Simulation summary

a-SiO₂ with a surface fluorine concentration of 4.1 at./nm², etch step (*O)SiF3 + HF(g) + HF(g) → *OH + HF(g) + SiF4(g) (HF breaking the last Si-O back bond, with a second HF as the proton's relay; once the site has reacted with 1 HF), at the Si that starts bonded to F at 1.56, F at 1.57, F at 1.57 and O at 1.61 Å, whose 1.61 Å bond breaks, 1.45 nm² cell by HSE06-D3(BJ)//r2SCAN+rVV10 with a ωB97M-V cluster correction (remark: r2SCAN+rVV10 missed its lab check on barriers; one patch of a glass that a learned potential made; one site of one small amorphous model; the surface is metastable, as it has a lower form) => E_a (from the adsorbed state) 0.87 eV, E(TS) − E(separated reactants) 0.25 eV, reverse barrier from the adsorbed products 1.10 eV, max(E_later − E_earlier) over all pairs of states on the reaction pathway, desorption included 0.87 eV